Computed values

formula	symmetry	case	functional	smallest-magnitude principal value of the ¹⁷O hyperfine tensor [MHz]	¹⁷O HFC principal value A_ii (second largest in magnitude) [MHz]	principal component of A(¹⁷O) with the largest absolute value [MHz]	core contribution to the ¹⁷O Fermi contact term [MHz]
monoclinic zirconia	P2_1/c, #14	N on the O site adjacent to Nb on the Zr site, charge -1, spin 1/2, on the O site with 4 Zr at a mean 2.21 Å, about C1 symmetry, nucleus: O with 1 Nb at 2.03 Å and 2 Zr at 2.08 to 2.14 Å, 2.03 Å from the atom with the most spin	HSE	-2.82	5.94	8.12	0.59